Simulation summary

Task: estimate the rev-vdW-DF2 result for SiAsBr (space group #11).
Answer: formation energy -0.29 eV per atom

Task: estimate the r2SCAN result for MgPd2Al (space group Fm-3m).
Answer: formation energy -0.83 eV per atom

Task: estimate the r2SCAN+rVV10 result for PbZrCl2 (space group P-3m1).
Answer: formation energy -1.49 eV per atom

Q: What does PBEsol give for KNi₂In₉ (space group #191)?
A: The formation energy is -0.15 eV per atom.

Task: estimate the r2SCAN+rVV10 result for Ca₃O₂(OH)₂ (space group #166).
Answer: formation energy -2.59 eV per atom

Task: estimate the r2SCAN result for Ca₂Mg₅Si₄ (space group #71).
Answer: formation energy -0.25 eV per atom

Q: What does r2SCAN+rVV10 give for NaSnBi (space group #186)?
A: The formation energy is -0.22 eV per atom.

Q: What does r2SCAN+rVV10 give for NaYb₃N (space group #194)?
A: The formation energy is -0.54 eV per atom.

Task: estimate the r2SCAN result for YThH6 (space group Pm-3).
Answer: formation energy -0.60 eV per atom

Task: estimate the r2SCAN result for BaAg₂Sb₂ (space group #129).
Answer: formation energy -0.58 eV per atom

Q: What does r2SCAN give for TiPd₂ (space group #139)?
A: The formation energy is -0.65 eV per atom.

Task: estimate the r2SCAN+rVV10 result for Na2SnBi (space group P4/mmm).
Answer: formation energy -0.29 eV per atom

Q: What does r2SCAN+rVV10 give for MgS₂ (space group #58)?
A: The formation energy is -1.10 eV per atom.

Task: estimate the r2SCAN+rVV10 result for RbMnAs (space group #129).
Answer: formation energy -0.66 eV per atom

Q: What does r2SCAN+rVV10 give for Y2IrI2 (space group P63/mmc)?
A: The formation energy is -1.12 eV per atom.

Task: estimate the r2SCAN result for Ag₂AlIO₆ (space group #225).
Answer: formation energy -0.84 eV per atom